Crystal & Symmetry & Case & Theory & Remark & Result \\
\hline
amorphous InGaZnO4 of low density (4.75 g/cm³) & - & O atom (neighbours Ga at 1.86 Å (which has 4 O), Ga at 1.87 Å (3 O), Ga at 1.94 Å (4 O); 3.0 Å from the defect) at an O vacancy holding two H (charge +1; as H2; the missing O was bonded to 1 Ga and 2 Zn; nearest metals Ga at 1.8 Å, Zn at 2.6 Å, Zn at 2.8 Å, In at 3.1 Å and Ga at 3.7 Å) & HSE06 on r²SCAN geometries & not checked against measurements; a learned potential made the glass; the structure isn't a minimum in HSE06; this form is never the stable one in HSE06 & ¹⁷O Fermi contact term -44.7 MHz; smallest-magnitude principal component of the oxygen-17 hyperfine interaction -33.3 MHz; principal ¹⁷O HFCC (middle in magnitude) -33.7 MHz; largest-magnitude principal value of the ¹⁷O hyperfine tensor -67.3 MHz \\
*MoCl5 + *Si → *MoCl4 + *SiCl on Mo(321) & - & - & optB88-vdW//rev-vdW-DF2 & the same calculation in rev-vdW-DF2 missed its lab check; the barrier may be far too high, as the path may not begin at the reactant's lowest pose; only an estimate, as no saddle converged & activation energy relative to the separately adsorbed reactants 1.99 eV \\
the reaction Ru(cyclo[CCHCHCHCH])(Cp)* → Ru(Cp)* + cyclo[CCHCHCHCH]* on Ru(0001) & - & - & optB88-vdW//rev-vdW-DF2 & the same calculation in rev-vdW-DF2 missed its lab check & activation barrier relative to the adsorbed reactant 0.77 eV \\
silicon & Fd-3m & Mo on an interstitial site at the Shockley partial with a 90° angle between Burgers vector and dislocation line, Burgers vector 1/6⟨112⟩, line along ⟨110⟩, glide plane (111), core structure: glide set, with the double-period reconstruction, one defect per 15.4 Å of line & HSE06 on r²SCAN geometries & not checked against measurements & lowest-formation-energy charge state in the dislocation core, EF at midgap 0.00 e; stable q (bulk site, EF − EV = Eg/2) 0.00 e; +1/0 charge-state transition energy at the dislocation core, referenced to the bulk valence band edge 0.31 eV; bulk defect level (+1/0) above Ev 0.31 eV \\
Si(nPr)Cl3 adsorbed on α-cristobalite SiO2(101) with 4.9 single silanols per nm² & - & coverage 0.61 per nm², intact & RPBE-D3//r²SCAN+rVV10 & the same calculation in r2SCAN+rVV10 missed its lab check & energy of adsorption, negative when adsorption is favorable -0.58 eV \\
monoclinic hafnium oxide & - & hafnium-site tantalum (TaHf), total magnetization (μB): 0 for q = +1, 1 for q = 0 & HISS & the host also self-traps holes; such values missed their lab check & emission bandwidth at 0 K for hole capture by a center of charge 0 0.59 eV \\
CH3/Rh(111) & - & in-plane cell area 1.01 nm² & optB88-vdW//rev-vdW-DF2 & at best metastable in rev-vdW-DF2; a forced packing, past saturation & mean adsorption energy (per adsorbate, negative for favorable adsorption) at a surface density of 12.9 nm⁻² -1.03 eV \\
non-crystalline In–Ga–Zn oxide with [In]:[Ga]:[Zn] = 5:1:6 & - & O atom (bonded to 4 In; 3.41 Å from the defect) at an O vacancy (charge 0; the missing O was bonded to 3 In and 1 Zn; nearest metals In at 1.5 Å, Zn at 1.8 Å, In at 2.3 Å, In at 2.9 Å and Zn at 3.3 Å) & r2SCAN & not checked against measurements; a learned potential made the glass; with the core hole its sign may differ & ΔEB(O 1s, initial state) with respect to the pristine-film O average 0.24 eV; O 1s binding energy shift in the initial-state approximation, relative to the same atom without the defect -0.05 eV \\
amorphous-phase Si3N4 & - & one Ne atom & transition-state theory on PBE0-D3(BJ) on r²SCAN+rVV10 geometries & not checked against measurements; a learned potential made the glass; uncertain by an order of magnitude or more; a real film may be far more permeable; in some cells the top is approximate, as no saddle converged & log10 P (P in mol m⁻¹ s⁻¹ Pa⁻¹, dilute gas, 25 °C, median of 5 cells) -90.5; log10 P (P in mol m⁻¹ s⁻¹ Pa⁻¹, dilute gas, 200 °C, median of 5 cells) -62.1; log10 P (P in mol m⁻¹ s⁻¹ Pa⁻¹, dilute gas, 400 °C, median of 5 cells) -47.8; log10 P (P in mol m⁻¹ s⁻¹ Pa⁻¹, dilute gas, 900 °C, median of 5 cells) -33.2 \\